{"formula": "HfPt6Ga", "sg": "P4/mmm, tetragonal", "xc": "GGA-PBEsol", "elastic stiffness c33 [GPa]": 348.2, "elastic stiffness c44 [GPa]": 114.0, "isotropic Poisson ratio (VRH)": 0.343, "polycrystalline longitudinal sound velocity [km s⁻¹]": 4.360, "S-wave velocity of the polycrystalline material [km s⁻¹]": 2.134, "Debye temperature (elastic) [K]": 287.4}
{"formula": "Hf3TaC4", "sg": "I4/mmm, tetragonal", "xc": "GGA-PBEsol", "elastic stiffness c33 [GPa]": 600.9, "elastic stiffness c44 [GPa]": 192.2, "isotropic Poisson ratio (VRH)": 0.195, "polycrystalline longitudinal sound velocity [km s⁻¹]": 6.429, "S-wave velocity of the polycrystalline material [km s⁻¹]": 3.959, "Debye temperature (elastic) [K]": 570.5}
{"formula": "LaNiSn", "sg": "P4/nmm", "xc": "GGA-PBEsol", "elastic stiffness c33 [GPa]": 90.85, "elastic stiffness c44 [GPa]": 5.69, "direction-averaged Drude plasma frequency [eV]": 4.164, "in-plane Drude plasma frequency [eV]": 4.447, "free-carrier plasma energy in the c direction [eV]": 3.528, "orientationally averaged ρλ figure of merit [10⁻¹⁶ Ω m²]": 14.26}
{"formula": "ScRhGa5", "sg": "P4/mmm", "xc": "HSE", "elastic stiffness c33 [GPa]": 184.0, "elastic stiffness c44 [GPa]": 50.18, "isotropic Poisson ratio (VRH)": 0.286, "polycrystalline longitudinal sound velocity [km s⁻¹]": 4.975, "S-wave velocity of the polycrystalline material [km s⁻¹]": 2.721, "Debye temperature (elastic) [K]": 352.1}
{"formula": "TiWInC", "sg": "P-6m2, hexagonal", "xc": "GGA-PBEsol", "elastic stiffness c33 [GPa]": 300.9, "elastic stiffness c44 [GPa]": 105.6, "isotropic Poisson ratio (VRH)": 0.247, "polycrystalline longitudinal sound velocity [km s⁻¹]": 5.533, "S-wave velocity of the polycrystalline material [km s⁻¹]": 3.205, "Debye temperature (elastic) [K]": 436.0}
{"formula": "ZnSnAsSb", "sg": "R3m, rhombohedral", "xc": "GGA-PBEsol", "elastic stiffness c33 [GPa]": 91.72, "elastic stiffness c44 [GPa]": 17.61, "isotropic Poisson ratio (VRH)": 0.288, "polycrystalline longitudinal sound velocity [km s⁻¹]": 3.789, "S-wave velocity of the polycrystalline material [km s⁻¹]": 2.067, "Debye temperature (elastic) [K]": 226.8}
{"formula": "CaCu4Zn2", "sg": "I4/mmm, tetragonal", "xc": "GGA-PBEsol", "elastic stiffness c33 [GPa]": 186.5, "elastic stiffness c44 [GPa]": 29.28, "isotropic Poisson ratio (VRH)": 0.336, "polycrystalline longitudinal sound velocity [km s⁻¹]": 4.578, "S-wave velocity of the polycrystalline material [km s⁻¹]": 2.275, "Debye temperature (elastic) [K]": 312.9}
{"formula": "MgSc2SiO6", "sg": "R-3", "xc": "GGA-PBEsol", "elastic stiffness c33 [GPa]": 252.6, "elastic stiffness c44 [GPa]": 80.15, "isotropic Poisson ratio (VRH)": 0.245, "polycrystalline longitudinal sound velocity [km s⁻¹]": 8.269, "S-wave velocity of the polycrystalline material [km s⁻¹]": 4.806, "Debye temperature (elastic) [K]": 740.8}
{"formula": "K3ScCl6", "sg": "R-3", "xc": "HSE12", "elastic stiffness c33 [GPa]": 22.97, "elastic stiffness c44 [GPa]": 7.08, "isotropic Poisson ratio (VRH)": 0.311, "polycrystalline longitudinal sound velocity [km s⁻¹]": 3.594, "S-wave velocity of the polycrystalline material [km s⁻¹]": 1.881, "Debye temperature (elastic) [K]": 199.4}
{"formula": "LaCuAs", "sg": "P63/mmc", "xc": "HSE", "elastic stiffness c33 [GPa]": 130.9, "elastic stiffness c44 [GPa]": 58.71, "isotropic Poisson ratio (VRH)": 0.231, "polycrystalline longitudinal sound velocity [km s⁻¹]": 4.846, "S-wave velocity of the polycrystalline material [km s⁻¹]": 2.868, "Debye temperature (elastic) [K]": 340.0}
{"formula": "ordered ZrS0.5Se0.5Te", "sg": "P3m1, trigonal", "xc": "rVV10", "elastic stiffness c33 [GPa]": 41.85, "elastic stiffness c44 [GPa]": 11.06, "isotropic Poisson ratio (VRH)": 0.251}
{"formula": "Ti3MoIn2", "sg": "P4/mmm, tetragonal", "xc": "GGA-PBEsol", "elastic stiffness c33 [GPa]": 150.6, "elastic stiffness c44 [GPa]": 75.27, "direction-averaged Drude plasma frequency [eV]": 2.401, "in-plane Drude plasma frequency [eV]": 2.601, "orientationally averaged ρλ figure of merit [10⁻¹⁶ Ω m²]": 23.22, "resistivity–mean free path product in the basal plane [10⁻¹⁶ Ω m²]": 22.55}